We ran DFT-r2SCAN on RaNi₂S₄ (P2₁/m) and found that its nearest-neighbour S–S distance is 2.11 Å, its NN Ni–S separation is 2.20 Å and its NN Ra–S separation is 3.26 Å.
When AgCu₂SiF₈ (P-1) is calculated with r2SCAN+U, the electric field gradient Vzz at Si is -0.45 ×10²¹ V/m² and the Si quadrupolar asymmetry parameter ηQ is 0.11.
We ran DFT-r2SCAN on Nb₂FePd (P4/mmm) and found that its ε2 at 3 eV excluding the intraband (Drude) term is 18 and its ε2 at 5 eV excluding the intraband (Drude) term is 11.
We ran DFT-r2SCAN on Cu₆GeMoS₈ (F-43m) and found that its Cu 3d PDOS per atom integrated over occupied states is 9.7, its barycentre of the filled part of the Cu 3d band referenced to the valence band edge Ev is -2.23 eV, its Ge 4s PDOS per atom integrated over occupied states is 1.2, its barycentre of the filled part of the Ge 4s band referenced to the valence band edge Ev is -10.63 eV, its Ge 4p PDOS per atom integrated over occupied states is 2.2 and its Mo 4d PDOS per atom integrated over occupied states is 4.9.